{"formula": "tetragonal Ta2Ir2GaSb", "sg": "I-42d, no. 122", "case": "at 600 kelvin", "xc": "r2SCAN meta-GGA", "phonon frequency below which 50% of the heat is carried for a grain size of 100 nm [cm-1]": 83, "phonon frequency below which 90% of the heat is carried for a grain size of 100 nm [cm-1]": 144}
{"formula": "rhombohedral BiNi2ScO6", "sg": "R3, no. 146", "case": "at 300 kelvin", "xc": "r²SCAN+U", "third- to second-order force ratio F3/F2 in percent at classical thermal displacements": 16, "percentage contribution of four-phonon processes to the scattering of heat-carrying phonons": 3, "percentage contribution of tunneling to thermal conductivity": 2}